First-principles data

When the Si_Zr-Va_O complex in monoclinic ZrO2 in P2_1/c (charge -1, spin 1/2, on the O site with 3 Zr at a mean 2.09 Å, about C1 symmetry, nucleus: Zr with 6 O at 2.03 to 2.31 Å and 1 Si at 2.77 Å, 2.77 Å from the atom with the most spin) is calculated with HSE (remark: the isotropic part is numerically unsure by about 3 MHz; the isotropic part lacks core polarization), the isotropic ⁹¹Zr hyperfine coupling a is -9.80 MHz.